Calculated properties

1. hexagonal RbVBr$_{3}$ in P6$_{3}$/mmc, #194, (10$\bar{1}$0)-oriented surface, film 19.0 angstroms in thickness: DFT-PBEsol net magnetic moment 0.6 μB/atom
2. monoclinic Cu$_{4}$CoSi$_{2}$S$_{7}$ in C2, #5: DFT-PBEsol (remark: not the ground state) net magnetic moment 0.2 μB/atom
3. monoclinic Ba$_{2}$CaRuSe$_{6}$ in C2/m, #12: SOGGA net magnetic moment 0.0 μB/atom
4. orthorhombic CrCo$_{5}$ in Amm2, #38: DFT (r2SCAN) (remark: doubtful) net magnetic moment 1.0 μB/atom
5. tetragonal Ta$_{5}$Fe in P4/mmm, #123, (110)-oriented surface, film 4.5 angstroms in thickness: vdW-DF-cx net magnetic moment 0.0 μB/atom
6. trigonal GdAl$_{2}$Si$_{2}$ in P$\bar{3}$m1, #164, (11$\bar{2}$0)-oriented surface, film 8.3 angstroms in thickness: r2SCAN+SOC net magnetic moment 1.6 μB/atom
7. tetragonal Mo$_{4}$AlS$_{8}$ in I$\bar{4}$m2, #119, (001)-oriented surface, film 14.5 angstroms in thickness: DFT (r2SCAN) net magnetic moment 0.1 μB/atom
8. trigonal Fe$_{5}$Si in P$\bar{3}$m1, #164: DFT (r2SCAN) net magnetic moment 1.9 μB/atom
9. ZrMoO4 in Cmmm, (100) surface, 10.0 Å film: HISS net magnetic moment 0.3 μB/atom
10. tetragonal Fe$_{4}$CoPd$_{2}$Ni in P4mm, #99, (110)-oriented surface, film 5.6 angstroms in thickness: DFT (r2SCAN) net magnetic moment 1.9 μB/atom
11. orthorhombic CrRh$_{5}$ in Cmmm, #65, (010)-oriented surface, film 16.8 angstroms in thickness: DFT (r2SCAN) net magnetic moment 0.2 μB/atom
12. IrPt, (001)-oriented slab, thickness ≈ 8 Å, Co substituted for the outermost Ir: DFT (r2SCAN) net magnetic moment 0.7 μB/atom
13. tetragonal YZrCo$_{2}$ in P4/mmm, #123: hybrid DFT (HSE06) net magnetic moment 0.4 μB/atom
14. NaMoF6 in Fm-3m, (001) surface, 12.6 Å film: SOGGA net magnetic moment 0.1 μB/atom
15. Co3NiCu2 in P-6m2, (11-20) surface, 7.4 Å film: hybrid DFT (HSE06) net magnetic moment 1.1 μB/atom
16. triclinic Co$_{6}$Ni$_{5}$ in P$\bar{1}$, #2: DFT-PBEsol net magnetic moment 1.2 μB/atom